First-principles data

orthorhombic LaCrB4 (Pbam) was studied in r²SCAN, where its principal EFG component Vzz at the La site equals 3.93 ×10²¹ V/m², its La-site field-gradient asymmetry parameter equals 0.62, its magnitude of the La quadrupole coupling constant equals 19.6 MHz, its highest La NQR frequency equals 4.02 MHz, its principal EFG component Vzz at the Cr site equals 2.70 ×10²¹ V/m² and its Cr-site field-gradient asymmetry parameter equals 0.19.
Within r²SCAN, hexagonal RaYbSi4N7 (P6_3mc) is found to have a principal EFG component Vzz at the Ra site of -0.75 ×10²¹ V/m² and a Ra-site field-gradient asymmetry parameter of 0.37.
trigonal LuFePoO6 (P-31c) was studied in r²SCAN+U, where its principal EFG component Vzz at the Po site equals 7.10 ×10²¹ V/m², its Po-site field-gradient asymmetry parameter equals 0.00, its principal EFG component Vzz at the O site equals 10.7 ×10²¹ V/m², its O-site field-gradient asymmetry parameter equals 0.64, its magnitude of the O quadrupole coupling constant equals 6.65 MHz and its highest O NQR frequency equals 1.87 MHz.
monoclinic Rb2B2S7 (C2/c) was studied in r²SCAN+rVV10, where its principal EFG component Vzz at the Rb site equals 1.98 ×10²¹ V/m², its Rb-site field-gradient asymmetry parameter equals 0.34, its magnitude of the Rb quadrupole coupling constant equals 6.40 MHz, its highest Rb NQR frequency equals 3.26 MHz, its principal EFG component Vzz at the B site equals -0.23 ×10²¹ V/m² and its B-site field-gradient asymmetry parameter equals 0.94.
Within r²SCAN, tetragonal Y2PtGa (P4/mmm) is found to have a principal EFG component Vzz at the Y site of 3.96 ×10²¹ V/m², an Y-site field-gradient asymmetry parameter of 0.64, a principal EFG component Vzz at the Ga site of -1.60 ×10²¹ V/m², a Ga-site field-gradient asymmetry parameter of 0.00, a magnitude of the Ga quadrupole coupling constant of 6.60 MHz and a highest Ga NQR frequency of 3.30 MHz.
BiPaMoO6 (P-31c) was studied in r²SCAN, where its principal EFG component Vzz at the Bi site equals -5.08 ×10²¹ V/m², its Bi-site field-gradient asymmetry parameter equals 0.00, its magnitude of the Bi quadrupole coupling constant equals 51.8 MHz, its highest Bi NQR frequency equals 8.63 MHz, its principal EFG component Vzz at the Mo site equals 14.4 ×10²¹ V/m² and its Mo-site field-gradient asymmetry parameter equals 0.00.
Gd2InSbO7 (Imma) was studied in r²SCAN, where its principal EFG component Vzz at the In site equals 10.9 ×10²¹ V/m², its In-site field-gradient asymmetry parameter equals 0.71, its magnitude of the In quadrupole coupling constant equals 204 MHz, its highest In NQR frequency equals 32.6 MHz, its principal EFG component Vzz at the Sb site equals 11.7 ×10²¹ V/m² and its Sb-site field-gradient asymmetry parameter equals 0.37.
C28H40B2N8Ni (P-1) was studied in r²SCAN+rVV10, where its principal EFG component Vzz at the Ni site equals -18.7 ×10²¹ V/m², its Ni-site field-gradient asymmetry parameter equals 0.10, its magnitude of the Ni quadrupole coupling constant equals 73.1 MHz, its highest Ni NQR frequency equals 36.6 MHz, its principal EFG component Vzz at the B site equals -2.00 ×10²¹ V/m² and its B-site field-gradient asymmetry parameter equals 0.83.
Within r²SCAN, tetragonal SrNi2Sn2 (P4/nmm) is found to have a principal EFG component Vzz at the Sr site of 1.10 ×10²¹ V/m², a Sr-site field-gradient asymmetry parameter of 0.00, a magnitude of the Sr quadrupole coupling constant of 8.09 MHz and a highest Sr NQR frequency of 1.35 MHz.
Within r²SCAN+rVV10, La2YAs3 (I4/mmm) is found to have a principal EFG component Vzz at the La site of 1.78 ×10²¹ V/m², a La-site field-gradient asymmetry parameter of 0.00, a magnitude of the La quadrupole coupling constant of 8.86 MHz, a highest La NQR frequency of 1.90 MHz, a principal EFG component Vzz at the Y site of -3.14 ×10²¹ V/m² and an Y-site field-gradient asymmetry parameter of 0.00.
BaLaF5 (C2/c) was studied in r²SCAN, where its principal EFG component Vzz at the Ba site equals 5.81 ×10²¹ V/m², its Ba-site field-gradient asymmetry parameter equals 0.73, its magnitude of the Ba quadrupole coupling constant equals 33.2 MHz, its highest Ba NQR frequency equals 18.0 MHz, its principal EFG component Vzz at the La site equals 11.0 ×10²¹ V/m² and its La-site field-gradient asymmetry parameter equals 0.18.
Within r²SCAN, hexagonal Hf3CoAl3Ge2 (P-62m) is found to have a principal EFG component Vzz at the Hf site of -9.18 ×10²¹ V/m², a Hf-site field-gradient asymmetry parameter of 0.12, a magnitude of the Hf quadrupole coupling constant of 748 MHz, a highest Hf NQR frequency of 160 MHz, a principal EFG component Vzz at the Co site of -0.68 ×10²¹ V/m² and a Co-site field-gradient asymmetry parameter of 0.00.